Computed values

Be₂N₃H₃B₂F₄ in P1, no. 1
functional: r2SCAN+rVV10
magnetic moment: 0.00 μ_B/atom

sodium beryllium fluoride (Na₂BeF₄) in Cmcm, no. 63
functional: r2SCAN
magnetic moment: 0.00 μ_B/atom

chromium ruthenium boride (CrRu₅B₁₂) in P6̄m2, no. 187
functional: r2SCAN
magnetic moment: 0.00 μ_B/atom

Sc₄SbTe₃ in Pm3̄m, no. 221
functional: r2SCAN+rVV10
magnetic moment: 0.00 μ_B/atom